DFT results

hydrogen-terminated silicon (100)-(2×1) with singly capped dimer atoms and 3.4 × 10¹⁴ cm⁻² of fluorine in place of hydrogen, recoil ejection of F from the surface, 1.18 nm² slab at 0 K, outermost F with 1 bond to substrate Si, launched at 6.824 eV along the outward normal, single run by r²SCAN molecular dynamics → force pulling the F back (at 6.76 fs) 3.92 eV/Å, force pulling the F back (at 14.86 fs) 3.01 eV/Å, force pulling the F back (at 23.86 fs) 2.24 eV/Å, force pulling the F back (at 35.86 fs) 1.18 eV/Å, force pulling the F back (at 50.86 fs) 0.55 eV/Å, force pulling the F back (at 67.36 fs) 0.29 eV/Å